DFT results

Formula	Space group	Case	Method	Remark	Electron affinity [eV]	measured
(001)-oriented SrCaN₂ surface	C2/m, no. 12	Ca-terminated, with N beneath, from the bulk band edges	HSE06	-	1.08	-
(011̄)-oriented Rb₄Fe₂S₅ surface	P1̄, no. 2	Rb-terminated, with 2 Rb beneath, from the bulk band edges	r2SCAN+rVV10	-	2.33	-
MgCr2O4	Fd-3m	(100) surface, ending in half a plane of Cr over 2 O, from the bulk band edges	r2SCAN+U	-	3.56	-
(213̄0)-oriented zinc oxide surface	P6₃mc, no. 186	terminated by ZnO (out of Zn₃O₃), with Zn₂O₂ (out of Zn₃O₃) and Zn₂O₂ beneath, from the bulk band edges	r²SCAN	-	4.94	ZnO (wurtzite, P63mc): electron affinity = 4.35 eV
(001)-oriented Ba₂Cu₂ThS₅ surface	C2/m, no. 12	Cu-terminated, with BaS beneath, from the bulk band edges	r²SCAN	-	2.85	-
(101̄)-oriented Ca₃Si₂P₄ surface	P2₁/c, no. 14	Si-terminated, with SiP beneath, from the bulk band edges	r²SCAN	-	3.11	-
(001)-oriented mercury tungstate surface	C2/c, no. 15	terminated by half a plane of Hg, with 2 O beneath, from the bulk band edges	HSE06	-	4.27	-
(101)-oriented Ti₃Ni₄Sb₄ surface	I4̄2m, no. 121	terminated by half a plane of Sb, with Ni beneath, from the bulk band edges	HSE06	-	3.94	-
(001)-oriented PdSiSe₃ surface	C2/m, no. 12	Se-terminated, with Si beneath, from the bulk band edges	HSE06	-	4.36	-
(0001)-oriented PbSnTe₂ surface	R3̄m, no. 166	terminated by half a plane of Pb, with Te beneath, from the bulk band edges	r2SCAN+rVV10	-	3.29	-
open-framework silicon (Si24)	Cmcm, no. 63	(010) surface plane, terminated by half a plane of Si, with Si and Si beneath, from the bulk band edges	r²SCAN	-	3.92	Si (Fd-3m): electron affinity = 4.05 eV (bulk)
cassiterite (tin dioxide)	-	(110) surface plane, O-terminated, with Sn₂O₂ beneath, from the bulk band edges	r²SCAN	-	6.49	SnO2 (P42/mnm): electron affinity = 4.8 eV
(001)-oriented magnesium ferrite surface	Imma, no. 74	terminated by half a plane of Fe₂O₄, with Fe beneath, from the bulk band edges	HSE06	-	5.85	-
Al2GeTe	I-42d	(101) surface, ending in half a plane of Al over Te, from the bulk band edges	HSE06	-	3.45	-
AuIn5Te8	C2	(100) surface, ending in 2 Te (out of InTe2) over In (out of InTe2) and Te, from the bulk band edges	HSE06	-	4.57	-
(001)-oriented C₄H₆O₇Sr surface	P2₁, no. 4	terminated by H (out of HO), with half a plane of O, H, Sr, half a plane of O, O (out of HO) and O beneath, from the bulk band edges	r2SCAN+rVV10	-	0.60	-
(100)-oriented Mg₆GeO₈ surface	Fm3̄m, no. 225	Mg₂GeO₄-terminated, with O beneath, from the bulk band edges	r²SCAN	-	1.21	-
Zr2Pd2GaBi	I-42d	(001) surface, ending in 2 Pd over Zr, from the bulk band edges	r²SCAN	-	3.77	-
(101)-oriented Ti₂Pt₂AlSb surface	I4̄2d, no. 122	Pt-terminated, with TiSb beneath, from the bulk band edges	r²SCAN	-	3.70	-
(100)-oriented tin(IV) pyrophosphate surface	P1̄, no. 2	terminated by 2 O, with O beneath, from the bulk band edges	r²SCAN	-	4.25	-
(001)-oriented Ba₂Ag₂CoO₂Se₂ surface	I4/mmm, no. 139	terminated by half a plane of Se, with 2 Ag beneath, from the bulk band edges	HSE06	-	4.69	-
(100)-oriented half-Heusler TmNiBi surface	-	TmBi-terminated, with Ni beneath, from the bulk band edges	HSE06	4f levels left out	3.11	-
(111)-oriented double perovskite barium yttrium tantalate surface	Fm3̄m, no. 225	terminated by half a plane of Y, with BaO₃ beneath, from the bulk band edges	r²SCAN	-	-0.87	-
(1110)-oriented Mg₄CdS₅ surface	I4̄m2, no. 119	Mg₄CdS₅-terminated, with Mg₄CdS₅ beneath, from the bulk band edges	HSE06	-	3.25	-
(010)-oriented HgCdTe₂ surface	Cm, no. 8	HgCdTe₂-terminated, with HgCdTe₂ beneath, from the bulk band edges	r2SCAN+rVV10	-	4.93	-
(101̄0)-oriented AgZnScF₆ surface	P3̄1c, no. 163	terminated by Zn (out of ZnSc), with half a plane of F, half a plane of F, Sc (out of ZnSc) and Ag₂F₄ beneath, from the bulk band edges	r²SCAN	-	2.30	-
(001)-oriented Sr₈PtSi₂O₁₄ surface	C2, no. 5	SrO-terminated, with O beneath, from the bulk band edges	r²SCAN	-	0.87	-
(102)-oriented chalcopyrite silver aluminum telluride surface	-	Te-terminated, with Ag₂Al₂Te₂ beneath, from the bulk band edges	r2SCAN+rVV10	-	3.68	-
(100)-oriented aluminum vanadate surface	I4̄, no. 82	terminated by half a plane of O, with O beneath, from the bulk band edges	HSE06	-	4.64	-
(100)-oriented double perovskite barium manganese tungstate surface	-	terminated by half a plane of Ba, with O beneath, from the bulk band edges	r2SCAN+U	-	0.54	-
(101̄)-oriented BaP₂ surface	P2₁/c, no. 14	Ba-terminated, with Ba and P beneath, from the bulk band edges	HSE06	-	2.24	-
(101̄1)-oriented beryllium oxide surface	P6₃/m, no. 176	BeO-terminated, with BeO and BeO beneath, from the bulk band edges	r²SCAN	-	0.61	BeO (P63mc): electron affinity = 1.5 eV